DFT results

Si₆C₅Ge (C222), neutral Si-on-Ge antisite defect (SiGe), 48-atom cell | DFT-r2SCAN | average displacement of first-nearest-neighbor atoms away from the defect site: -0.016 Å | maximum atomic displacement in the host lattice: 0.017 Å
Sn₄PbMgSe₆ (P2/m), neutral Se vacancy (VSe) (site 4 of 4), 24-atom cell | DFT-r2SCAN | average displacement of first-nearest-neighbor atoms away from the defect site: -0.123 Å | maximum atomic displacement in the host lattice: 0.520 Å
PtSr₂H₄ (I4/mmm), neutral Sr vacancy (VSr), 35-atom cell | DFT-r2SCAN | average displacement of first-nearest-neighbor atoms away from the defect site: -0.226 Å | maximum atomic displacement in the host lattice: 0.954 Å
Sn₃Au₂ (P6₃/mmc), neutral Sn vacancy (VSn) (4-fold site), 40-atom cell | DFT-r2SCAN | average displacement of first-nearest-neighbor atoms away from the defect site: 0.056 Å | maximum atomic displacement in the host lattice: 0.219 Å